Calculated properties

| Compound | System | Method | Remark | Isotropic ¹¹⁹Sn hyperfine coupling a [MHz] | Axial ¹¹⁹Sn hyperfine coupling b (A∥ = a + 2b) [MHz] |
|---|---|---|---|---|---|
| rutile tin(IV) oxide | Vac(Sn), charge -1, spin 1/2, about C1 symmetry, nucleus: Sn with 6 O at 2.00 to 2.26 Å, 3.07 Å from the atom with the most spin | r2SCAN on HSE06 geometries | the state is in doubt; the isotropic part lacks core polarization | 71.0 | -1.83 |